Simulation summary

SiO₂ (amorphous, free surface OH: 1.4 nm⁻²), etch step (*O)3Si(OH) + HF(g) → (*O)3SiF + H2O(g) (HF replacing OH), Si site, reactant r(Si-O) = 1.62, 1.64, 1.64, 1.66 Å, rupture of the 1.62 Å bond, A_cell = 1.45 nm² by r²SCAN+rVV10 (remark: not checked against measurements; one patch of a glass that a learned potential made; one site of one small amorphous model; the surface is metastable, as it has a lower form) → pre-reaction adsorption energy (negative = favorable) -0.65 eV